Simulation summary

intermetallic TaAl12 (Im-3, #204) was studied in r2SCAN, where its Re ε_r at 633 nm wavelength equals -20 and its absorptive part ε_2 of the complex permittivity for 633 nm light equals 42.
Within r2SCAN, intermetallic FePd6Zn5 (C2/m, #12) is found to have a mean atomic volume of 13.9 Å^3/atom.
ScAsS3 (Pnma, #62) was studied in r2SCAN+rVV10, where its modulus of rigidity (G) equals 20.5 GPa, its Young's modulus equals 50.2 GPa, its Poisson's ratio σ equals 0.22, its D_calc equals 3.23 g/cc, its bulk modulus equals 24.9 GPa and its universal anisotropy factor A_U equals 2.0.
Within r2SCAN, BaZn2(PO4)2 (P21/c) is found to have an energy separation between the two highest valence bands of 0.00 eV.
Within r2SCAN, Mo3Rh2Pt2 (P-1) is found to have an E_f of -0.22 eV per atom.
Within r2SCAN, intermetallic Ca6Pd5Zn (Immm, #71) is found to have a L* of 86, a CIELAB a* (+ red, − green) of 0.00, a CIELAB b* (+ yellow, − blue) of 13 and a chroma in the CIE L*a*b* colour space of 13.
Within r2SCAN, intermetallic TiGaAl (I4_1/amd, #141) is found to have a calculated energy band gap of 0.00 eV.
hafnium tantalum nitride (Hf3Ta3N) (Fd-3m, #227) was studied in r2SCAN, where its free-carrier plasma energy without interband screening equals 2.08 eV, its lowest bulk plasmon energy equals 20.74 eV, its total solar absorptance of an opaque surface equals 40 %, its visible light transmission (VLT) through a 10 nm film equals 23 % and its average interband ε₂ between 800 and 2500 nm equals 53.
Within r2SCAN, intermetallic SrAu2Sn2 (P4/nmm, #129) is found to have a Sr-site V_zz of 1.56 ×10²¹ V/m², a (V_xx − V_yy)/V_zz at the Sr site of 0.00, a Sr quadrupolar coupling magnitude of 11.5 MHz and a highest ν_NQR(Sr) of 1.91 MHz.
Within r2SCAN, intermetallic CaLaAu3 (Cmcm, #63) is found to have a C11 of 74.9 GPa, a C12 of 40.4 GPa, a C13 of 56.2 GPa, a C22 of 109 GPa, a C23 of 87.1 GPa and a C33 of 93.7 GPa.
intermetallic Zr3Fe2In3 (P-62m, #189) was studied in r2SCAN, where its mean atomic volume equals 19.6 Å^3/atom.
Hf2Ni2Al (P4/mbm) was studied in r2SCAN, where its modulus of rigidity (G) equals 70.0 GPa, its Young's modulus equals 183 GPa, its Poisson's ratio σ equals 0.31, its D_calc equals 10.5 g/cc, its bulk modulus equals 157 GPa and its universal anisotropy factor A_U equals 0.28.
intermetallic Ti2V2W3 (R-3m, #166) was studied in r2SCAN, where its plasma frequency ω_p equals 4.55 eV, its Fermi-surface rms average of v_F equals 3.82 ×10⁵ m/s, its ρ·λ equals 10.1 ×10⁻¹⁶ Ω m², its lowest plasma frequency ω_p equals 4.36 eV, its largest intraband plasma frequency equals 4.64 eV and its ρλ along the most favorable axis equals 9.74 ×10⁻¹⁶ Ω m².
intermetallic MnZn2 (I4_1/amd, #141) was studied in r2SCAN, where its spectral width of the indefinite-permittivity range equals 0.00 eV and its average interband ε₂ between 800 and 2500 nm equals 41.
cesium gadolinium zinc sulfide (CsGdZnS3) (Cmcm, #63) was studied in r2SCAN+rVV10 shifted to the HSE06 gap, where its direct-transition absorption onset at α = 1 × 10⁴ cm⁻¹ equals 3.73 eV, its calculated onset–gap separation (E_onset − E_gap) equals 0.12 eV, its direct-transition absorption onset at α = 10 × 10⁴ cm⁻¹ equals 4.01 eV, its direct contribution to the absorption coefficient at 589 nm equals 0.00 per μm and its theoretical maximum power conversion efficiency of a 0.5 μm thick solar cell from direct absorption equals 0.4 %.
Within r2SCAN, yttrium indium oxide (Y3InO) (P6_3/mmc, #194) is found to have an average net Bader charge per Y atom of 1.34 e, an average net Bader charge per In atom of -2.40 e and an average net Bader charge per O atom of -1.55 e.